Computed values

Calculations on As on Si's site next to interstitial N in 4H-SiC (space group P63mc) (4H polytype, charge +1, spin 1/2, on the quasi-cubic site of Si, about C1 symmetry, nucleus: C with 4 Si at 1.85 to 1.90 Å, 2.76 Å from the atom with the most spin) with DD-PBE0 on HSE06 geometries yield an A<sub>iso</sub>(¹³C) of 16.0 MHz, a dipolar ¹³C hyperfine coupling constant T (A∥ = a<sub>iso</sub> + 2T) of 2.68 MHz and an atomic spin population (Voronoi partitioning) of 0.025 electrons.
With PBEsol on HSE06 geometries, we obtain for the C-C pair (C<sub>i</sub>–C<sub>i</sub>) in cubic diamond (C) (charge -1, spin 1/2, about C1 symmetry, nucleus: C with 3 C at 1.28 to 1.38 Å, part of the defect, 2.4 Å from the atom with the most spin) an A<sub>iso</sub>(¹³C) of 1.96 MHz, a dipolar ¹³C hyperfine coupling constant T (A∥ = a<sub>iso</sub> + 2T) of 4.36 MHz and an atomic spin population (Voronoi partitioning) of 0.031 electrons.